We ran HSE06 on Nb on W's site beside N on S's site in free-standing monolayer 2H-WS2 (remark: such sites, shapes and spins missed their lab check) and found that its shortest Nb–N bond length, charge state -1 is 2.03 Å, its Bader net charge on niobium in charge state -1 is 1.80 e, its shortest N–W bond length, charge state -1 is 1.99 Å, its Bader net charge on nitrogen in charge state -1 is -1.27 e, its total spin magnetization for charge state -2 is 0.0 μB and its shortest Nb–N bond length, charge state -2 is 2.05 Å.